Calculated properties

Crystal & Space group & Theory & Lattice parameter a [Å] & Unit-cell edge length c [Å] \\
\hline
SnC & P6$_{3}$mc & DFT-r2SCAN & 3.568 & 17.49 \\